DFT results

At the band alignment (HSE06, as a correction to r2SCAN) level, a (101) slab of TlV$_2$SbO$_8$ (space group Pnma) shows a ΔE$_c$ vs cubic SiC (HSE06) of 0.73 eV, a hole barrier height Φ$_h$ from cubic-phase SiC (HSE06) of 1.40 eV and a minimum band offset relative to cubic SiC at the most stable surface (HSE06) of 0.73 eV. According to band alignment (HSE06, as a correction to r2SCAN), a (010) slab of M-GdNbO$_4$ has a ΔE$_c$ vs cubic SiC (HSE06) of 1.28 eV, a hole barrier height Φ$_h$ from cubic-phase SiC (HSE06) of 1.74 eV and a minimum band offset relative to cubic SiC at the most stable surface (HSE06) of 1.28 eV. According to band alignment (HSE06, as a correction to r2SCAN), a (111) slab of BaSrMgTeO$_6$ (space group F$\bar{4}$3m) (remark: from the mean of two faces 0.5 eV apart; about 2.2 eV less on a face of like energy) has a ΔE$_c$ vs cubic SiC (HSE06) of 3.58 eV. At the band alignment (HSE06, as a correction to r2SCAN) level, the (010) surface of M-YTaO4 (space group C2/c) (atoms: as cut, against: SiC) shows a ΔE$_c$ vs cubic SiC (HSE06) of 1.55 eV, a hole barrier height Φ$_h$ from cubic-phase SiC (HSE06) of 1.93 eV and a limiting injection barrier from cubic SiC (HSE06) of 1.55 eV. At the band alignment (HSE06, as a correction to r2SCAN) level, a (101) slab of Zn$_3$Mo$_2$O$_9$ (space group P2$_1$/m) (remark: about 1.2 eV less on a face of like energy) shows a ΔE$_c$ vs cubic SiC (HSE06) of 1.09 eV and a minimum band offset relative to cubic SiC at the most stable surface (HSE06) of 1.09 eV. At the band alignment (HSE06, as a correction to r2SCAN) level, a (10$\bar{1}$0) slab of langasite-type Ca$_3$Ga$_3$TaSi$_2$O$_{14}$ shows a ΔE$_c$ vs cubic SiC (HSE06) of 1.40 eV, a hole barrier height Φ$_h$ from cubic-phase SiC (HSE06) of 2.23 eV and a minimum band offset relative to cubic SiC at the most stable surface (HSE06) of 1.40 eV. According to band alignment (HSE06, as a correction to r2SCAN), a (0001) slab of LaHfSbO$_6$ (space group P312) (remark: about 2.1 eV less on a face of like energy) has a ΔE$_c$ vs cubic SiC (HSE06) of 3.45 eV. According to band alignment (HSE06, as a correction to r2SCAN), a (001) slab of LaNbO$_4$ (space group I4$_1$/a) has a ΔE$_c$ vs cubic SiC (HSE06) of 2.03 eV, a hole barrier height Φ$_h$ from cubic-phase SiC (HSE06) of 1.51 eV and a minimum band offset relative to cubic SiC at the most stable surface (HSE06) of 1.51 eV. At the band alignment (HSE06, as a correction to r2SCAN) level, a (001) slab of BaTeO$_3$ (space group P2$_1$/m) shows a ΔE$_c$ vs cubic SiC (HSE06) of 2.48 eV, a hole barrier height Φ$_h$ from cubic-phase SiC (HSE06) of -0.81 eV and a minimum band offset relative to cubic SiC at the most stable surface (HSE06) of -0.81 eV. According to band alignment (HSE06, as a correction to r2SCAN), a (010) slab of M-type GdTaO$_4$ has a ΔE$_c$ vs cubic SiC (HSE06) of 1.62 eV, a hole barrier height Φ$_h$ from cubic-phase SiC (HSE06) of 1.89 eV and a minimum band offset relative to cubic SiC at the most stable surface (HSE06) of 1.62 eV. At the band alignment (HSE06, as a correction to r2SCAN) level, a (001) slab of Hg$_3$W$_2$O$_9$ (space group P2$_1$/m) shows a ΔE$_c$ vs cubic SiC (HSE06) of 0.73 eV, a hole barrier height Φ$_h$ from cubic-phase SiC (HSE06) of 0.56 eV and a minimum band offset relative to cubic SiC at the most stable surface (HSE06) of 0.56 eV. According to band alignment (HSE06, as a correction to r2SCAN), a (100) slab of Ca$_2$Zr$_3$O$_8$ (space group C2/m) (atoms: as cut, against: SiC) has a ΔE$_c$ vs cubic SiC (HSE06) of 6.22 eV, a hole barrier height Φ$_h$ from cubic-phase SiC (HSE06) of -3.05 eV and a limiting injection barrier from cubic SiC (HSE06) of -3.05 eV.